| formula | symmetry | system | method | remark | result |
|---|---|---|---|---|---|
| MoTaO₄ | #109 | (100)-oriented surface, 10.3 Å thick layer | DFT (r2SCAN) | - | surface energy γ 1.42 J m⁻² |
| SnAg₂SrS₃Se | #1 | - | HLE16 | - | calculated largest Eg near the Fermi energy 1.249 eV; calculated electronic gap between occupied and empty levels 1.249 eV |
| AlCsCl₄ | #62 | sulfur replacing chlorine (SCl) (site 1 of 3), site fraction 1/32 | DFT (r2SCAN) | - | substitution energy 2.96 eV |
| ZrSSe | #10 | neutral zirconium-site vacancy (VZr) (next to 2 S and 4 Se), 24-atom simulation cell, with respect to the elemental phases | DFT (LDA) | doubtful: it includes the strain energy of another functional's geometry | formation energy 7.11 eV |
| In₅Cu₂Sr | #12 | (001)-oriented surface, 8.1 Å thick layer | BEEF-vdW | - | E_vac − EF 4.23 eV |
| Ba₂NF | #166 | (10-10)-oriented surface, 8.0 Å thick layer | DFT (r2SCAN) | - | surface energy γ 0.74 J m⁻² |
| BaSrCo4O6 | C2/m | - | DFT (r2SCAN) | - | cell volume per atom 13.9 Å^3/atom |
| La₄Ba₂Sb₃O₂ | #139 | - | DFT (r2SCAN) | - | unit-cell edge length a 4.974 Å; length of lattice vector c 27.32 Å |
| W3Mo2S5Se5 | Cm | neutral S-on-Se antisite (site 2 of 5), 30-atom cell | HSE06+D3(BJ) | - | calculated largest Eg near the Fermi energy 1.508 eV; calculated electronic gap between occupied and empty levels 1.508 eV |
| Mg₃S₂Se | #9 | - | hybrid DFT (HSE06) | - | unit-cell edge length a 7.050 Å; b lattice parameter 12.22 Å; length of lattice vector c 7.045 Å |
| monoclinic AlNbO4 | C2/m | Cd substituting for Nb, 25% Cd | DFT (PBEsol) | - | calculated largest Eg near the Fermi energy 2.539 eV; calculated electronic gap between occupied and empty levels 0.414 eV |
| AlNaH₄ | #88 | (101)-oriented surface, 4.5 Å thick layer | hybrid DFT (HSE06) | - | EA 1.28 eV |
| Ge₃Bi₂S₆ | #160 | neutral bismuth self-interstitial (Biᵢ), 33 atoms/cell | DFT (LDA) | - | electronic density of states near the Fermi level (within about 0.4 eV) 0.175 states/eV per atom |
| AlPd₈ | #139 | - | MEAM (force field) | - | minimum optical phonon frequency ω_min at the Γ point (imaginary modes negative) 96.06 cm^-1 |
| Sc4Cu5Ag | Amm2 | - | SG4 | - | formation energy -0.21 eV per atom |
| TaAlO₄ | #4 | - | DFT (r2SCAN) | - | average distance from Al to its 7 nearest neighbors 2.066 Å |
| Pt₂Co | #141 | (001)-oriented surface, 17.2 Å thick layer | r2SCAN+rVV10 | - | electronic density of states near the Fermi level (within about 0.2 eV) 0.814 states/eV per atom; spin polarization P close to the Fermi level -40.84 %; largest on-site spin moment 2.316 μB |
| NaCl-type RuH | - | (110)-oriented surface, 9.8 Å thick layer | r2SCAN+SOC | - | electronic density of states near the Fermi level (within about 0.2 eV) 0.751 states/eV per atom |
| Hf₃N | #182 | tin replacing hafnium (SnHf), site fraction 1/18 | optB88-vdW | - | electronic density of states near the Fermi level (within about 0.4 eV) 0.560 states/eV per atom |
| CoNb₅ | #65 | - | MACE-MPA-0 (machine-learned potential) | - | formation energy -0.01 eV per atom |
| AuZr₈ | #139 | - | DFT (PBEsol) | - | cell volume per atom 21.4 Å^3/atom |
| ZrIBr₂ | #63 | selenium replacing bromine (SeBr), site fraction 1/16 | rVV10 | - | electronic density of states near the Fermi level (within about 0.4 eV) 0.457 states/eV per atom |
| K₂P₃ | #70 | neutral phosphorus-site vacancy (VP) (site 1 of 2), 40 atoms/cell | hybrid DFT (HSE06) | doubtful | calculated largest Eg near the Fermi energy 0.863 eV |
| ordered Cd₀.₂₅Zn₀.₇₅S₀.₅Te₀.₅ | #156 | (11-20)-oriented surface, 4.1 Å thick layer | MGGAC | - | EA 2.92 eV |